[HSE06+D3] orthorhombic AuI (Cmcm): calculated band gap = 3.0 eV
[r²SCANh] rhombohedral MgCd3S4 (R-3m): calculated band gap = 1.8 eV
[DFT-r2SCAN] rhombohedral Ag6BiSbO8 (R3), lattice fixed to that of Ag6BiAsO8: calculated band gap = 0.0 eV
[DFT-HSE06] Mg2CdZnS4 (P3m1), P3m1 order with 10% unlike pairs: calculated band gap = 3.0 eV